Task: estimate the r2SCAN+rVV10//rev-vdW-DF2 result for atomic boron overlayer on the iridium (211) surface (1.09 nm² cell) (remark: the surface itself rearranges).
Answer: average formation energy per adsorbate at a coverage of 11.0 nm⁻², relative to gas-phase BH3 and H2 -1.63 eV and average formation energy per adsorbate at a coverage of 20.1 nm⁻², relative to gas-phase BH3 and H2 -1.40 eV

Q: What does RPBE//rev-vdW-DF2 give for the Ru(0001) surface with a 2,4-pentanedionate adlayer (1.02 nm² cell, acac: acetylacetonate) (remark: not checked against measurements)?
A: The average formation energy per adsorbate at a coverage of 1.0 nm⁻², relative to gas-phase CH4, H2O and H2 is 6.27 eV, the average formation energy per adsorbate at a coverage of 2.0 nm⁻², relative to gas-phase CH4, H2O and H2 is 6.55 eV, the average formation energy per adsorbate at a coverage of 2.9 nm⁻², relative to gas-phase CH4, H2O and H2 is 6.65 eV, the average formation energy per adsorbate at a coverage of 3.9 nm⁻², relative to gas-phase CH4, H2O and H2 is 7.16 eV and the average formation energy per adsorbate at a coverage of 4.9 nm⁻², relative to gas-phase CH4, H2O and H2 is 7.29 eV.

Task: estimate the r2SCAN+rVV10//rev-vdW-DF2 result for an adlayer of dmap on Ni(111) (0.85 nm² cell, dmap: 1-dimethylamino-2-propoxide) (remark: not checked against measurements; its magnetic state may differ from rev-vdW-DF2's).
Answer: integral formation energy per adsorbate at 3.5 nm⁻² coverage, vs. CH4(g), H2O(g), NH3(g) and H2(g) 3.91 eV and integral formation energy per adsorbate at 4.7 nm⁻² coverage, vs. CH4(g), H2O(g), NH3(g) and H2(g) 4.21 eV

Task: estimate the rev-vdW-DF2 result for an adlayer of atomic Si on Si-terminated MnP-type RhSi(011) (axes b < a < c) (1.58 nm² cell) (remark: not checked against measurements).
Answer: average formation energy per adsorbate at a coverage of 16.4 nm⁻², relative to gas-phase SiH4 and H2 -0.25 eV and average formation energy per adsorbate at a coverage of 17.7 nm⁻², relative to gas-phase SiH4 and H2 -0.21 eV

Task: estimate the RPBE//rev-vdW-DF2 result for Si-terminated C49-TiSi2(021) (unit cell with a < c < b) with an adsorbed layer of CHC (1.36 nm² cell) (remark: not checked against measurements; the surface itself rearranges).
Answer: average formation energy per adsorbate at a coverage of 15.5 nm⁻², relative to gas-phase CH4 and H2 4.39 eV

Q: What does rev-vdW-DF2 give for CH3C/Mo(321) (1.11 nm² cell) (remark: at best metastable in rev-vdW-DF2)?
A: The average formation energy per adsorbate at a coverage of 12.6 nm⁻², relative to gas-phase CH4 and H2 is 1.89 eV.

Q: What does rev-vdW-DF2 give for an adlayer of NH2 on the Si termination of CoSi2(111) (1.12 nm² cell) (remark: not checked against measurements; the surface itself rearranges; at best metastable in rev-vdW-DF2)?
A: The average formation energy per adsorbate at a coverage of 13.5 nm⁻², relative to gas-phase NH3 and H2 is -0.30 eV.

Task: estimate the RPBE//rev-vdW-DF2 result for NH adsorbed on IrSi(011) with Si termination (axes b < a < c) (1.57 nm² cell) (remark: not checked against measurements; the surface itself rearranges; the thin slab's top layer has slid).
Answer: average formation energy per adsorbate at a coverage of 13.3 nm⁻², relative to gas-phase NH3 and H2 0.92 eV

Q: What does optB88-vdW//rev-vdW-DF2 give for an overlayer of OH species on the NiSi(010) slab terminated by both Ni and Si atoms (bulk axes b < a < c) (1.16 nm² cell) (remark: not checked against measurements; the surface itself rearranges)?
A: The average formation energy per adsorbate at a coverage of 8.7 nm⁻², relative to gas-phase H2O and H2 is -1.24 eV, the average formation energy per adsorbate at a coverage of 10.4 nm⁻², relative to gas-phase H2O and H2 is -1.11 eV and the average formation energy per adsorbate at a coverage of 12.1 nm⁻², relative to gas-phase H2O and H2 is -1.01 eV.

Q: What does RPBE//rev-vdW-DF2 give for an adlayer of TiCp on Al-terminated Al3Ti(110) (1.4 nm² cell) (remark: not checked against measurements; the program warned about an electronic state)?
A: The E_form per adsorbate (mean, 1.4 nm⁻², reference states Ti(s), CH4(g), H2(g)) is 5.18 eV and the E_form per adsorbate (mean, 4.3 nm⁻², reference states Ti(s), CH4(g), H2(g)) is 5.96 eV.

Q: What does r2SCAN+rVV10//rev-vdW-DF2 give for an adlayer of Cp on Co(0001) (0.85 nm² cell) (remark: not checked against measurements; its magnetic state may differ from rev-vdW-DF2's)?
A: The average formation energy per adsorbate at a coverage of 3.5 nm⁻², relative to gas-phase CH4 and H2 is 5.48 eV.

Task: estimate the RPBE//rev-vdW-DF2 result for θ-CuAl2(001) slab with Al termination and a NH2 adsorbate layer (1.46 nm² cell) (remark: not checked against measurements; the surface itself rearranges).
Answer: average formation energy per adsorbate at a coverage of 8.2 nm⁻², relative to gas-phase NH3 and H2 -0.48 eV and average formation energy per adsorbate at a coverage of 10.9 nm⁻², relative to gas-phase NH3 and H2 -0.36 eV